{"formula": "hexagonal Si2Ti", "sg": "P6_222, no. 180", "case": "slip along [0001] on the (01-10) plane, interplanar spacing 0.66 Å at the slip plane", "xc": "PBEsol on r²SCAN geometries", "remark": "not checked against measurements", "unstable stacking fault energy γ_usf with relaxation only normal to the slip plane [mJ/m²]": 2768}
{"formula": "gaseous YCl2(OiPr)⁻", "case": "doublet, anion of: dichloro(isopropoxo)yttrium", "xc": "ωB97X-D3(BJ)", "Y–Cl distance (center to ligand) [Å]": 2.530, "Y–O interatomic distance [Å]": 2.025, "Cl–Y–Cl angle [degrees]": 113, "Cl–Y–O angle [degrees]": 110}
{"formula": "amorphous InZnO_x (In/Zn = 2/1)", "case": "O atom (of a hydroxyl; neighbours In at 2.14 Å (which has 6 O), In at 2.17 Å (6 O); H at 0.976 Å; 0.98 Å from the defect) at interstitial H (charge -1; as a hydroxyl; nearest metals In at 2.5 Å, In at 2.8 Å, In at 2.8 Å, In at 3.1 Å and In at 3.4 Å)", "xc": "r²SCAN ΔSCF", "remark": "a learned potential made the glass; metals trap two of the electrons, and in HSE06 such forms are almost never as stable as charge +1; includes a lasting rearrangement of the glass; without the cell's charged background, about 0.2 eV higher per unit of positive charge", "O 1s BE shift vs. mean O BE of the defect-free film [eV]": 0.71}
{"formula": "the gas-phase dissociative ionization e⁻ + GaH3(NMe3) → GaH3 + NMe3⁺ + 2 e⁻", "xc": "CCSD(T)//ωB97X-D3(BJ)", "remark": "not checked against measurements", "reaction threshold energy from thermochemistry at 0 K [eV]": 8.97}
{"formula": "wurtzite Al0.75Sc0.25N with Mg on 6.25% of the cation sites and compensating vacancies on 2.08% of the N sites", "case": "stress-free, one quasi-random Al33Sc12Mg3N47 cell, single domain", "xc": "GGA-PBEsol", "remark": "not checked against measurements", "e33 [C m⁻²]": 2.56, "e31 [C m⁻²]": -0.72, "e15 [C m⁻²]": -0.27, "effective piezoelectric stress coefficient e31,f of a clamped film [C m⁻²]": -2.28}
{"formula": "amorphous InZnO_x (In/Zn = 1/1)", "case": "O atom (bonded to 1 In and 2 Zn; 3.09 Å from the defect) at an O vacancy holding one H (charge +1; as H on metal; the missing O was bonded to 2 In and 1 Zn; nearest metals In at 2.0 Å, Zn at 2.1 Å, In at 2.2 Å, In at 3.1 Å and Zn at 3.7 Å)", "xc": "LAK on r²SCAN geometries", "remark": "such values missed their lab check; a learned potential made the glass", "C_Q(¹⁷O) [MHz]": 3.90}
{"formula": "a single Ag adatom on Ni(111)", "xc": "r²SCAN+rVV10", "remark": "this method missed its lab check on metal adatoms", "adsorption energy relative to the free atom (negative = bound) [eV]": -2.819}
{"formula": "dissociation of adsorbed BH3 into adsorbed BH2 and H on B-precovered Rh(111) (23.8 B atoms per nm²)", "case": "supercell area of 1.01 nm²", "xc": "RPBE//rev-vdW-DF2", "remark": "the surface itself rearranges; the layer rearranges into a lower form than its reference; an adsorbed state may be short-lived; the layer has a lower arrangement that the search missed; counts from the reactant's rearranged layer; the top may be too high, as its layer is in a higher form than the reactant's", "activation barrier relative to the adsorbed reactant [eV]": 0.49, "activation energy of the reverse reaction from the separately adsorbed products [eV]": 0.45}